Within r2SCAN meta-GGA, a (101) slab of B2La3N4 (Immm) is found to have a WF of 2.41 eV.